Computed values

According to HSE06 + spin-orbit coupling, n-type carriers in AgZnRhF6 (No. 163) (remark: The electrons are so heavy that they may hop rather than move in bands, which the calculation assumes) has an absolute Seebeck coefficient S(T = 600 K) at doping level N = 1e+18 cm⁻³ of -835 μV K⁻¹, an absolute Seebeck coefficient S(T = 600 K) at doping level N = 1e+19 cm⁻³ of -637 μV K⁻¹, an absolute Seebeck coefficient S(T = 600 K) at doping level N = 1e+20 cm⁻³ of -438 μV K⁻¹ and an absolute Seebeck coefficient S(T = 600 K) at doping level N = 1e+21 cm⁻³ of -240 μV K⁻¹.
According to r2SCAN + spin-orbit coupling, electrons in CuVO4 (Imma) (remark: The undoped crystal's own electrons and holes change the coefficient by 10 μV/K or more up to 10²⁰ per cm³ at 600 K and up to 10²⁰ at 900 K, and the second set's often at heavier doping and lower temperature too. Those values, of which some even have their sign reversed, hang on the gap, and on giving electrons and holes the same relaxation time. r2SCAN usually makes a gap too narrow. HSE06 gives these bands a gap of 1.88 eV) has an absolute Seebeck coefficient S(T = 600 K) at doping level N = 1e+18 cm⁻³ of 73 μV K⁻¹, an absolute Seebeck coefficient S(T = 600 K) at doping level N = 1e+19 cm⁻³ of -135 μV K⁻¹, an absolute Seebeck coefficient S(T = 600 K) at doping level N = 1e+20 cm⁻³ of -388 μV K⁻¹ and an absolute Seebeck coefficient S(T = 600 K) at doping level N = 1e+21 cm⁻³ of -204 μV K⁻¹.
At the r2SCAN + spin-orbit coupling level, valence-band holes in hexagonal CaH2 shows an absolute Seebeck coefficient S(T = 600 K) at doping level N = 1e+18 cm⁻³ of 476 μV K⁻¹, an absolute Seebeck coefficient S(T = 600 K) at doping level N = 1e+19 cm⁻³ of 280 μV K⁻¹ and an absolute Seebeck coefficient S(T = 600 K) at doping level N = 1e+20 cm⁻³ of 106 μV K⁻¹.
At the r2SCAN + spin-orbit coupling level, n-type carriers in K2PdH4 (No. 139) shows an absolute Seebeck coefficient S(T = 600 K) at doping level N = 1e+18 cm⁻³ of -618 μV K⁻¹, an absolute Seebeck coefficient S(T = 600 K) at doping level N = 1e+19 cm⁻³ of -421 μV K⁻¹, an absolute Seebeck coefficient S(T = 600 K) at doping level N = 1e+20 cm⁻³ of -237 μV K⁻¹ and an absolute Seebeck coefficient S(T = 600 K) at doping level N = 1e+21 cm⁻³ of -97 μV K⁻¹.